Simulation summary

Ge–Ge bond oxidation in GeHF₂-GeH₃ (a germanium cluster model) by H₂O₂ in aqueous solution, 3 further explicit waters, etchant at 1 mol/L, multistep oxidation by PBE0-D3(BJ)/SMD//B3LYP-D4 (remark: this method missed its lab check; ωB97M-V's barriers for Ge and SiGe are far above those from measured etch rates) => ΔG‡(25 °C, largest rise from reactants or any earlier minimum) 104.5 kJ mol⁻¹, log10 of the per-bond transition state theory rate in s⁻¹ at 25 °C in 1 M etchant -5.5
aqueous Si–O hydrolysis (cluster: Si(OH)F₂-OSiH₃, model for: SiO₂, reagent: H2O, assisting species: H₂SO₄), 3 further explicit waters, etchant at 1 mol/L, its parts already together, associative path by ωB97M-V/C-PCM//B3LYP-D4 (remark: this method missed its lab check) => ΔG‡(25 °C, largest rise from reactants or any earlier minimum) 52.2 kJ mol⁻¹, log10 of the reaction rate per bond in 1/s from the Eyring equation at 25 °C with the preassociated etchant complex at 1 M 3.6
aqueous cleavage of the Si-O bond of C6H18O3Si3 (SMILES C[Si]1(C)O[Si](C)(C)[O:2][Si:1](C)(C)O1, between its mapped atoms) by water, 3 further explicit waters, in pure water, direct path with no adduct by ωB97M-V/C-PCM//B3LYP-D4 (remark: this method missed its lab check) => ΔG‡(25 °C, largest rise from reactants or any earlier minimum) 156.0 kJ mol⁻¹, log10(k_Eyring/s⁻¹) per bond at 25 °C in pure water -14.5
aqueous-phase scission of the silicon–nitrogen bond in Si(NH₂)₃-NHCH₃ (a molecular model for SiCN) by the F⁻ ion, 3 further explicit waters, etchant at 1 mol/L, associative path by LC-ωPBE-D3(BJ)/SMD//B3LYP-D4 (remark: this method missed its lab check; ωB97M-V's Si-N barriers are far below those from measured etch rates) => ΔG‡(25 °C, largest rise from reactants or any earlier minimum) 80.3 kJ mol⁻¹, log10 of the per-bond transition state theory rate in s⁻¹ at 25 °C in 1 M etchant -1.3
HF-mediated Si–N bond breaking with H₃O⁺ participation in the Si(NHSiH₃)₂(NH₂)-NH₂ cluster model of SiN_x in aqueous media, 3 further explicit waters, etchant at 1 mol/L, its parts already together, a second alternative to the lowest path found, associative path by ωB97M-V/C-PCM//B3LYP-D4 (remark: this method missed its lab check; rough, as a constrained structure stands in for a saddle; ωB97M-V's Si-N barriers are far below those from measured etch rates) => ΔG‡(25 °C, largest rise from reactants or any earlier minimum) 32.9 kJ mol⁻¹
aqueous-phase Si–N bond scission via acidic hydrolysis with H₃O⁺ at the Si(NH₂)₂-NH site of a Si(NH₂)₂NH(SiH₂NH) ring cluster representing silicon nitride, 3 further explicit waters, etchant at 1 mol/L, a second alternative to the lowest path found, associative path by ωB97M-V/C-PCM//B3LYP-D4 (remark: this method missed its lab check; a structure keeps a stray imaginary mode; ωB97M-V's Si-N barriers are far below those from measured etch rates) => ΔG‡(25 °C, largest rise from reactants or any earlier minimum) 14.1 kJ mol⁻¹
aqueous etch step in which HF breaks the Si-O bond of the Zr-silicate cluster Si(OH)₃-OZr(OH)₃, 3 further explicit waters, etchant at 1 mol/L, associative path by ωB97M-V/C-PCM//B3LYP-D4 (remark: this method missed its lab check; the metal has fewer neighbors than in many solids, so may react far more easily than its film; the metal may hold too few waters; forms with a further bridge, which can be much lower, were left out) => ΔG‡(25 °C, largest rise from reactants or any earlier minimum) 67.6 kJ mol⁻¹, log10 of the per-bond transition state theory rate in s⁻¹ at 25 °C in 1 M etchant 1.0
Si-H bond cleavage in SiH(GeH₃)F-H (SiGe cluster model) by aqueous HF₂⁻, 3 further explicit waters, etchant at 1 mol/L, associative path by ωB97M-V/SMD//B3LYP-D4 (remark: this method missed its lab check) => ΔG‡(25 °C, largest rise from reactants or any earlier minimum) 57.5 kJ mol⁻¹, log10 of the per-bond transition state theory rate in s⁻¹ at 25 °C in 1 M etchant 2.7, log_10 of the second-order transition-state theory rate constant per bond in M⁻¹ s⁻¹ (25 °C, dilute limit) 2.7
the aqueous cleavage of the Ge-Si bond of GeH2(OH)-SiH3 (a cluster model of SiGe) by F⁻, 3 further explicit waters, etchant at 1 mol/L, associative path by r2SCAN-D4/SMD//B3LYP-D4 (remark: this method missed its lab check; ωB97M-V's barriers for Ge and SiGe are far above those from measured etch rates) => ΔG‡(25 °C, largest rise from reactants or any earlier minimum) 133.5 kJ mol⁻¹, log10 of the per-bond transition state theory rate in s⁻¹ at 25 °C in 1 M etchant -10.6
aqueous-phase scission of the silicon–germanium bond in SiH(GeH₃)(SiH₃)-GeH₃ (a molecular model for SiGe) by the F⁻ ion, 3 further explicit waters, etchant at 1 mol/L, an alternative to the lowest path found, associative path by ωB97M-V/C-PCM//B3LYP-D4 (remark: this method missed its lab check; rough, as a constrained structure stands in for a saddle; ωB97M-V's barriers for Ge and SiGe are far above those from measured etch rates) => ΔG‡(25 °C, largest rise from reactants or any earlier minimum) 83.4 kJ mol⁻¹
H₃PO₄-mediated Si–N bond breaking with H₃O⁺ participation in the Si(NHSiH₃)₃-NH₂ cluster model of SiN_x in aqueous media, 3 further explicit waters, etchant at 1 mol/L, its parts already together, associative path by ωB97M-V/C-PCM//B3LYP-D4 (remark: this method missed its lab check; ωB97M-V's Si-N barriers are far below those from measured etch rates) => ΔG‡(25 °C, largest rise from reactants or any earlier minimum) 10.3 kJ mol⁻¹, log10 of the reaction rate per bond in 1/s from the Eyring equation at 25 °C with the preassociated etchant complex at 1 M 11.0
aqueous Zr–O hydrolysis (cluster: Zr(OH)₃-OZr(OH)₃, model for: ZrO₂, reagent: H2O, assisting species: NH₃), 3 further explicit waters, etchant at 1 mol/L, hydrolysis by PBE0-D3(BJ)/SMD//B3LYP-D4 (remark: this method missed its lab check; rough, as its top isn't a saddle; the metal has fewer neighbors than in many solids, so may react far more easily than its film; the metal may hold too few waters; ωB97M-V's barriers on metals are below measured ones; forms with a further bridge, which can be much lower, were left out) => ΔG‡(25 °C, largest rise from reactants or any earlier minimum) 36.9 kJ mol⁻¹, log10 of the per-bond transition state theory rate in s⁻¹ at 25 °C in 1 M etchant 6.3
aqueous cleavage of the Si-O bond of Si(SiH3)3-OH (a cluster model of silicon) by F⁻, 3 further explicit waters, etchant at 1 mol/L, associative path by PBE0-D3(BJ)/SMD//B3LYP-D4 (remark: this method missed its lab check) => ΔG‡(25 °C, largest rise from reactants or any earlier minimum) 82.3 kJ mol⁻¹, log10 of the per-bond transition state theory rate in s⁻¹ at 25 °C in 1 M etchant -1.6
the aqueous cleavage of the Si-N bond of SiF2-NH in the ring SiF2NH(SiH2NH)2 (a cluster model of silicon nitride) by OH⁻, 3 further explicit waters, etchant at 1 mol/L, an alternative to the lowest path found, associative path by PBE0-D3(BJ)/SMD//B3LYP-D4 (remark: this method missed its lab check; ωB97M-V's Si-N barriers are far below those from measured etch rates) => ΔG‡(25 °C, largest rise from reactants or any earlier minimum) 59.0 kJ mol⁻¹
Zr–N bond cleavage in ZrF₃-NHZr(OH)₃ (a cluster model of an oxidized zirconium nitride surface) by OH⁻ in aqueous solution, 3 further explicit waters, etchant at 1 mol/L, hydrolysis by LC-ωPBE-D3(BJ)/SMD//B3LYP-D4 (remark: this method missed its lab check; the metal has fewer neighbors than in many solids, so may react far more easily than its film; the metal may hold too few waters; ωB97M-V's barriers on metals are below measured ones; forms with a further bridge, which can be much lower, were left out) => ΔG‡(25 °C, largest rise from reactants or any earlier minimum) 46.0 kJ mol⁻¹, log10 of the per-bond transition state theory rate in s⁻¹ at 25 °C in 1 M etchant 4.7
the aqueous oxidation of the In-As bond of InCl2(H2O)-AsH2 (a cluster model of InAs) by Br2, 3 further explicit waters, etchant at 1 mol/L, one-step oxidation by PBE0-D3(BJ)/SMD//B3LYP-D4 (remark: this method missed its lab check; rough, as its top isn't a saddle; the metal has fewer neighbors than in many solids, so may react far more easily than its film; the metal may hold too few waters; ωB97M-V's barriers on metals are below measured ones) => ΔG‡(25 °C, largest rise from reactants or any earlier minimum) 8.8 kJ mol⁻¹, log10 of the per-bond transition state theory rate in s⁻¹ at 25 °C in 1 M etchant 11.3
aqueous-phase silicon–nitrogen bond hydrolysis assisted by NH₃ in silicon nitride modeled as the Si(OH)₃-NH₂ cluster, 3 further explicit waters, etchant at 1 mol/L, associative path by LC-ωPBE-D3(BJ)/SMD//B3LYP-D4 (remark: this method missed its lab check; ωB97M-V's Si-N barriers are far below those from measured etch rates) => ΔG‡(25 °C, largest rise from reactants or any earlier minimum) 43.2 kJ mol⁻¹, log10 of the per-bond transition state theory rate in s⁻¹ at 25 °C in 1 M etchant 5.2
aqueous cleavage of the Si-O bond of Si(CH3)3-OSi(OH)3 (a cluster model of a silylated oxide or low-k film) by HF with acetic acid, 3 further explicit waters, etchant at 1 mol/L, its parts already together, associative path by ωB97M-V/SMD//B3LYP-D4 (remark: this method missed its lab check) => ΔG‡(25 °C, largest rise from reactants or any earlier minimum) 92.0 kJ mol⁻¹, log10 of the reaction rate per bond in 1/s from the Eyring equation at 25 °C with the preassociated etchant complex at 1 M -3.3
the aqueous cleavage of the B-O bond of B(OH)F-OSi(OH)3 (a cluster model of borosilicate glass) by F⁻, 3 further explicit waters, etchant at 1 mol/L, associative path by PBE0-D3(BJ)/SMD//B3LYP-D4 (remark: this method missed its lab check; rough, as its top isn't a saddle) => ΔG‡(25 °C, largest rise from reactants or any earlier minimum) 92.3 kJ mol⁻¹, log10 of the per-bond transition state theory rate in s⁻¹ at 25 °C in 1 M etchant -3.4
Si–N bond rupture upon HCl attack on the silicon nitride model compound SiF₃-NHSiH₃ in aqueous media, 3 further explicit waters, etchant at 1 mol/L, its parts already together, an alternative to the lowest path found, associative path by r2SCAN-D4/SMD//B3LYP-D4 (remark: this method missed its lab check; ωB97M-V's Si-N barriers are far below those from measured etch rates) => ΔG‡(25 °C, largest rise from reactants or any earlier minimum) 63.8 kJ mol⁻¹
aqueous-phase scission of the germanium–silicon bond in Ge(SiH₃)(OH)₂-SiH₃ (a molecular model for SiGe) by the F⁻ ion, no further explicit waters, etchant at 1 mol/L, associative path by r2SCAN-D4/SMD//B3LYP-D4 (remark: this method missed its lab check; with so few waters the separated reactants lie too high, so the etchant seems too reactive; ωB97M-V's barriers for Ge and SiGe are far above those from measured etch rates) => ΔG‡(25 °C, largest rise from reactants or any earlier minimum) 74.4 kJ mol⁻¹, log10 of the per-bond transition state theory rate in s⁻¹ at 25 °C in 1 M etchant -0.2
the aqueous cleavage of the Si-O bond of Si(OH)3-OAl(OH)3⁻ (a cluster model of a silicate of Al) by water (helped by H3PO4), 3 further explicit waters, etchant at 1 mol/L, associative path by PBE0-D3(BJ)/SMD//B3LYP-D4 (remark: this method missed its lab check; the metal has fewer neighbors than in many solids, so may react far more easily than its film; the metal may hold too few waters; forms with a further bridge, which can be much lower, were left out) => ΔG‡(25 °C, largest rise from reactants or any earlier minimum) 82.2 kJ mol⁻¹, log10 of the per-bond transition state theory rate in s⁻¹ at 25 °C in 1 M etchant -1.6
HF-induced splitting of SiF₃-OSiH₃ (SiO₂ model cluster) at its Si–O bond with H₃O⁺ as co-reactant under aqueous conditions, 3 further explicit waters, etchant at 1 mol/L, its parts already together, an alternative to the lowest path found, associative path by PBE0-D3(BJ)/SMD//B3LYP-D4 (remark: this method missed its lab check) => ΔG‡(25 °C, largest rise from reactants or any earlier minimum) 54.8 kJ mol⁻¹
reaction Si(SiH₃)(OH)₂-SiH₃ + NH₃ (Si-Si cleavage, aqueous, Si cluster model), 3 further explicit waters, etchant at 1 mol/L, an alternative to the lowest path found, associative path by DLPNO-CCSD(T)/CBS//B3LYP-D4 plus ωB97M-V/SMD solvation (remark: this method missed its lab check) => ΔG‡(25 °C, largest rise from reactants or any earlier minimum) 103.2 kJ mol⁻¹